Calculated properties

## Zr₄Ni₄AlGaSb₂ (I4̄, #82)
RS-DDH results
theoretical band gap: 0.66 eV

## Na2CaZnF6 (Fm-3m)
GGA-PBEsol results
theoretical band gap: 4.16 eV

## CeZrPd₂Sb₂ (C2/m, #12), +3% axial strain in the [112̄0] direction
mBEEF results
theoretical band gap: 0.00 eV

## Ir2P2TeS (P21)
r²SCAN0 results
theoretical band gap: 2.64 eV